DFT results

the reaction Co(EtCp)2* → Co(EtCp)* + (EtCp)* on Si-terminated CoSi2(111) precovered with 5.4 Cl per nm², 1.49 nm² cell by rev-vdW-DF2 (remark: the saddle has no imaginary mode on a rigid slab; DFT didn't follow the whole path; the saddle is mainly another motion than the bond's breaking) → dTS(Co-C), breaking bond 2.15 Å, Bader charge on the adsorbate in the transition state (net) -0.70 e, ZPE difference between transition state and initial state -0.16 eV